crystal & symmetry & system & functional & remark & result & experimental value \\
\hline
orthorhombic Fe$_{2}$MoB$_{4}$ & Immm & niobium-for-molybdenum substitution ($\mathrm{Nb_{Mo}}$), site fraction 1/5 & GGA-PBEsol & - & N(E) within ~0.4 eV of E$_{F}$ 0.549 states/eV per atom; degree of spin polarisation around E$_{F}$ -49.36 %; total magnetization of the cell 7.332 μ_B; highest spin magnetic moment among all atomic sites 0.742 μ_B & - \\
Cs2NO8I & I-4m2 & - & GGA-PBEsol & doubtful: it includes the strain energy of another functional's geometry & formation energy from the elements -0.54 eV per atom & - \\
BaPbTi2O6 & Amm2 & - & PBEsol+U & doubtful & atomic volume 12.6 Å^3/atom & - \\
trigonal Si$_{4}$GeC$_{2}$Sn & P3m1 & - & GGA-PBEsol & - & atomic volume 16.5 Å^3/atom & - \\
tetragonal NbRb$_{3}$O$_{8}$ & I$\bar{4}$2m & fluorine-for-oxygen substitution ($\mathrm{F_{O}}$) (site 1 of 2), site fraction 1/16 & r²SCAN & - & mean nearest-neighbor distance d$_{NN}$ of the dopant site 2.082 Å; lattice volume change on a per-atom basis 4.930 % & - \\
rock salt lanthanum monoselenide & - & neutral carbon at an interstitial site ($\mathrm{C_{i}}$), Se-rich case, periodic cell with 32 atoms & PET-OMat-S (machine-learned potential) & - & energy of formation 2.06 eV & - \\
CuAu-type BiNa & - & neutral sodium-site vacancy ($\mathrm{V_{Na}}$), 32 atoms per supercell & GGA-PBE & - & mean outward relaxation of the nearest neighbours around the defect -0.070 Å; maximum host-atom displacement 0.214 Å & - \\
monoclinic sodium hydroxide & - & neutral fluorine at an interstitial site ($\mathrm{F_{i}}$), 24 atoms per supercell, pure elements as reference & SevenNet-0 (machine-learned potential) & - & energy of formation -2.11 eV & - \\
D019 Co$_{3}$Mo & - & copper-for-cobalt substitution ($\mathrm{Cu_{Co}}$), site fraction 1/18 & r²SCAN+rVV10 & - & N(E) within ~0.4 eV of E$_{F}$ 0.710 states/eV per atom; degree of spin polarisation around E$_{F}$ 7.68 %; total magnetization of the cell 11.08 μ_B; highest spin magnetic moment among all atomic sites 1.130 μ_B & - \\
triclinic lead oxalate & P$\bar{1}$ & - & rev-vdW-DF2 & - & formation energy from the elements -1.32 eV per atom & formation enthalpy = -851.4 kJ/mol (298 K) \\
tetragonal YSi$_{2}$NbO$_{8}$ & I$\bar{4}$ & phosphorus-for-oxygen substitution ($\mathrm{P_{O}}$) (site 1 of 2), site fraction 1/16 & GGA-PBEsol & - & computed largest gap near E$_{F}$ 1.353 eV; computed HOMO-LUMO gap 0.147 eV & - \\
chalcopyrite copper gallium diselenide & I$\bar{4}$2d & neutral copper-site vacancy ($\mathrm{V_{Cu}}$), 32 atoms per supercell, pure elements as reference & DFT-LDA & - & energy of formation 0.48 eV & - \\